Computed values

formula & functional & length of the Ge-O bond to the dissociating ligand before dissociation [Å] & total Wiberg-Mayer bond index to the leaving ligand & relaxed stretching force constant of the bond being broken [N/m] & atoms-in-molecules (AIM) charge on the leaving ligand in the reactant [e] & D$_{e}$ to unrelaxed fragments [kJ mol⁻¹] \\
\hline
gas-phase reaction GeCl3(OCH2CF3) → GeCl3 + OCH2CF3 & PBE0-D3(BJ) & 1.751 & 0.77 & 393 & -0.61 & 354 \\